Relaxed structures from a DFT study of the etch step (*O)3Si(OH) + HF(g) + HF(g) → (*O)2SiF(OH) + *OH + HF(g) (HF breaking the Si-O back bond, with a second HF as the proton's relay) on amorphous SiO2 with 4.1 OH per nm²

They can include metastable forms and reference structures, such as a clean host or a free molecule. Learned potentials proposed many of the starting structures, and made any amorphous part.

A slab (F2H14O60Si29), relaxed in r2SCAN+rVV10 with the first 34 atoms held:
105
Lattice="12.0481 0 0 -0.1842 12.0409 0 0 0 25" pbc="T T F"
H 6.495 8.504 6
H 1.397 2.37 6.221
H 5.891 4.253 6.189
H 11.44 11.547 6.235
O 0.269 11.591 6.618
O 0.771 2.226 6.933
O 8.161 3.645 7.092
H 10.633 4.226 7.212
Si 6.606 3.958 7.436
Si 6.571 8.685 7.449
Si 0.771 0.764 7.654
O 7.192 10.182 7.744
H 2.94 4.14 7.884
Si 9.444 3.98 8.027
O 5.941 2.668 8.148
O 7.549 7.546 8.092
O 5.076 8.57 8.086
O 2.237 0.405 8.21
O 6.488 5.182 8.481
O 9.145 0.083 8.704
O 11.695 0.874 8.784
O 9.067 5.368 8.81
O 3.884 10.753 8.875
O 9.703 2.679 8.951
Si 7.654 6.183 8.968
Si 7.948 10.878 9.001
Si 3.326 0.06 9.347
Si 10.2 1.178 9.301
Si 4.285 9.267 9.312
O 8.806 9.659 9.647
O 2.968 8.441 9.835
O 6.863 11.426 10.101
O 5.329 9.28 10.562
O 2.308 11.819 10.685
Si 3.006 4.294 9.33
O 2.999 5.889 9.461
O 4.472 1.165 9.662
Si 5.359 2.52 9.666
O 4.379 3.751 9.985
O 1.803 3.577 10.151
O 7.32 6.418 10.535
Si 2.847 7.02 10.573
O 6.525 2.642 10.805
O 10.348 1.094 10.9
Si 9.192 9.476 11.22
O 1.407 6.792 11.283
O 10.675 10 11.519
O 11.735 3.273 11.56
O 4.136 7.028 11.573
Si 1.306 3.305 11.674
O 8.994 7.963 11.716
Si 7.102 11.495 11.706
O 9.046 3.188 11.771
Si 10.454 2.365 11.905
Si 4.959 8.4 11.912
O 7.957 0.874 12.021
Si 7.611 2.446 11.991
Si 7.652 7.081 11.966
Si 2.013 0.278 12.142
O 8.18 10.373 12.109
O 1.952 1.909 12.22
O 0.336 11.777 12.365
O 6.406 7.998 12.491
O 1.712 4.57 12.63
Si 1.186 6.111 12.747
O 5.866 11.341 12.739
Si 11.453 10.555 12.819
O 3.974 9.257 12.856
O 7.934 6.04 13.163
O 11.719 6.124 13.338
O 0.254 9.29 13.346
O 2.758 11.61 13.269
O 10.705 1.806 13.391
O 7.137 2.762 13.515
O 1.975 7.153 13.723
O 10.439 11.211 13.933
Si 3.358 10.266 13.964
Si 1.175 8.427 14.376
Si 5.933 11.284 14.391
Si 10.292 0.679 14.46
H 7.997 10.428 14.564
Si 8.245 6.448 14.721
O 9.706 7.175 14.741
O 8.717 0.853 14.755
Si 7.398 1.816 14.823
Si 11.195 6.568 14.835
O 2.28 9.481 14.89
O 7.103 10.268 14.885
O 4.554 10.688 14.946
O 6.206 0.748 14.964
H 7.014 8.305 15.157
O 7.11 7.367 15.374
O 0.142 7.733 15.416
F 0.536 3.085 15.535
O 8.383 5.084 15.612
H 0.029 2.273 15.661
H 11.708 4.522 15.745
O 11.131 1.02 15.82
O 11.092 5.278 15.81
H 9.312 4.954 15.897
H 7.675 3.708 15.979
O 7.506 2.74 16.149
H 10.567 1.247 16.593
H 8.619 2.255 17.122
F 9.401 1.944 17.604
